GaAs, complex formed by a substitutional boron impurity at the gallium site and antisite arsenic on the gallium sublattice (B_Ga–As_Ga), charge +1, spin 1/2, about Cs symmetry, nucleus: B with 4 As at 2.13 to 2.16 Å, part of the defect, 2.13 Å from the atom with the most spin
functional: HSE06
remark: in a test radical the isotropic part was over 25% off the all-electron value
smallest-magnitude principal value of the ¹¹B hyperfine tensor: 4.58 MHz
intermediate-magnitude principal value of A(¹¹B): 4.88 MHz
largest-magnitude principal value of the ¹¹B hyperfine tensor: 9.09 MHz
core contribution to A_iso(¹¹B): -0.71 MHz

MgO in Fm-3m, B on Mg's site next to Ti on Mg's site, charge 0, spin 3/2, about C1 symmetry, nucleus: B with 3 O at 1.51 to 1.54 Å and 3 Mg at 2.51 to 2.54 Å, part of the defect, 3.03 Å from the atom with the most spin
functional: HSE06
remark: a state with opposed spins is lower; the ground state is unsure; in a test radical the isotropic part was over 25% off the all-electron value
smallest-magnitude principal value of the ¹¹B hyperfine tensor: 210 MHz
intermediate-magnitude principal value of A(¹¹B): 212 MHz
largest-magnitude principal value of the ¹¹B hyperfine tensor: 248 MHz
core contribution to A_iso(¹¹B): -11.6 MHz

zinc blende BN, substitutional vanadium impurity at the boron site, charge -1, spin 3/2, about C3v symmetry, nucleus: B with 4 N at 1.51 to 1.59 Å, 2.6 Å from the atom with the most spin, mean of 6 alike
functional: HSE06
remark: in a test radical the isotropic part was over 25% off the all-electron value
smallest-magnitude principal value of the ¹¹B hyperfine tensor: 4.01 MHz
intermediate-magnitude principal value of A(¹¹B): 4.28 MHz
largest-magnitude principal value of the ¹¹B hyperfine tensor: 7.31 MHz
core contribution to A_iso(¹¹B): -0.34 MHz